How well do first-principles methods describe Ti2GeC MAX phase (P63/mmc)?

### Resistivity at 300 K
| source | value | notes |
|---|---|---|
| GGA-PBEsol | 16.1 μΩ cm | calculated |
| r²SCAN | 18.58 μΩ cm | calculated |
| expt. | 30 μΩ cm | 211 MAX phase, 300 K |

### Thermal expansion at 300 K
| source | value | notes |
|---|---|---|
| r2SCAN, quasi-harmonic to first order | 8.1 10⁻⁶/K | calculated |
| first-order quasi-harmonic phonons in HSE06 (with r2SCAN's k-mesh correction) | 7.7 10⁻⁶/K | calculated |
| fully quasi-harmonic phonons in HSE06 (with r2SCAN's k-mesh correction) | 8 10⁻⁶/K | calculated |
| r²SCAN | 8.4 10⁻⁶/K | calculated |
| PBEsol, quasi-harmonic to first order | 7.8 10⁻⁶/K | calculated |
| PBEsol, fully quasi-harmonic | 8 10⁻⁶/K | calculated |
| expt. | 8.6 10⁻⁶/K | 211 MAX phase, along c, high-temperature diffraction |
| expt. | 10.3 10⁻⁶/K | 211 MAX phase, along a, high-temperature diffraction |

### Band gap
| source | value | notes |
|---|---|---|
| GGA-PBE | 0.00 eV | calculated |
| PBEsol+DMFT | 0.00 eV | calculated |
| vdW-DF2 | 0.00 eV | calculated |
| GGA-PBEsol | 0.00 eV | calculated |
| vdW-DF-C09 | 0.00 eV | calculated |
| rev-vdW-DF2 | 0.00 eV | calculated |
| LDA | 0.00 eV | calculated |
| LAK | 0.00 eV | calculated |
| r2SCAN+D3(BJ)-ATM | 0.00 eV | calculated |
| r²SCAN | 0.00 eV | calculated |
| r2SCAN+SOC | 0.00 eV | calculated |
| HSE | 0.00 eV | calculated |
| SCAN | 0.00 eV | calculated |
| RPBE | 0.00 eV | calculated |
| expt. | 0 eV | a metal, no gap |

### Density
| source | value | notes |
|---|---|---|
| r2SCAN+rVV10 | 5.67 g/cm³ | calculated |
| r²SCAN | 5.63 g/cm³ | calculated |
| GGA-PBEsol | 5.76 g/cm³ | calculated |
| GGA-PBE | 5.57 g/cm³ | calculated |
| expt. | 5.68 g/cm³ | theoretical density from lattice parameters |

### Debye temperature
| source | value | notes |
|---|---|---|
| OFR2 | 622 K | calculated |
| r2SCAN+rVV10 | 632 K | calculated |
| AM05 | 631 K | calculated |
| HSE | 640 K | calculated |
| BEEF-vdW | 606 K | calculated |
| LAK | 631 K | calculated |
| rVV10 | 595 K | calculated |
| GGA-PBEsol | 627 K | calculated |
| GGA-PBE | 605 K | calculated |
| PBE0 | 642 K | calculated |
| vdW-DF2 | 554 K | calculated |
| MS2 | 636 K | calculated |
| LDA | 638 K | calculated |
| revTPSS | 633 K | calculated |
| expt. | 625 K | 211 MAX phase, calorimetric |
| expt. | 728 K | 211 MAX phase, from elastic constants |

### Bulk modulus
| source | value | notes |
|---|---|---|
| LDA | 179 GPa | calculated |
| GGA-PBEsol | 169 GPa | calculated |
| HSE | 173 GPa | calculated |
| BEEF-vdW | 154 GPa | calculated |
| r²SCAN | 166 GPa | calculated |
| r2SCAN0 | 182 GPa | calculated |
| GGA-PBE | 155 GPa | calculated |
| RPBE | 146 GPa | calculated |
| MS2 | 170 GPa | calculated |
| PBE0 | 175 GPa | calculated |
| PBE+D3 | 170 GPa | calculated |
| BLYP | 138 GPa | calculated |
| AM05 | 169 GPa | calculated |
| HSE06+D3 | 194 GPa | calculated |
| expt. | 211 GPa | MAX phase |